According to r2SCAN+rVV10, Ir3GaC [No. 221] has a computed band gap of 0.0 eV.